DFT results

Within BLYP, Ir substituting for Sr (6-fold site) in Sr3SiO5 (space group P4/ncc) (1 in 12) is found to have a computed E_gap (HOMO-LUMO) of 0.000 eV.
Within PBEsol+SOC, a Pd_Ta center in Ta2O5 (space group Cmmm) (Pd doping level: 8.33%) is found to have a computed E_gap (HOMO-LUMO) of 0.000 eV.
An Al_Ni center in Na2NiO2 (space group Immm) ((100) biaxial strain ε∥ = -0.5% (ordered-cell indexing), 25% Al) was studied in hybrid DFT (HSE06), where its computed E_gap (HOMO-LUMO) equals 0.882 eV, its total spin moment per cell equals 1 Bohr magnetons and its maximum spin magnetic moment on a single atom equals 1.167 Bohr magnetons.
Within r²SCAN+D3(BJ), Sb3Te2S (space group P-3m1) is found to have a computed E_gap (HOMO-LUMO) of 0.000 eV.
Within rVV10, As substituting for O in HgO (space group P3221) (1 in 12) is found to have a computed E_gap (HOMO-LUMO) of 0.058 eV.
Within hybrid DFT (HSE06), an Au_Hg center (site 5 of 5) in Hg5SeTe4 (space group Cm) (1 of 15 replaced) is found to have a computed E_gap (HOMO-LUMO) of 0.000 eV.
Within DD-r²SCANH, a Hf_Cu center in beta-CuCNS (space group P6_3mc) (1 of 8 replaced) is found to have a computed E_gap (HOMO-LUMO) of 1.897 eV, a total spin moment per cell of 3 Bohr magnetons and a maximum spin magnetic moment on a single atom of 0.616 Bohr magnetons.
Within revTPSS, an As_P center in MgCrP2O7 (space group C2) (As doping level: 25%) is found to have a computed E_gap (HOMO-LUMO) of 0.911 eV.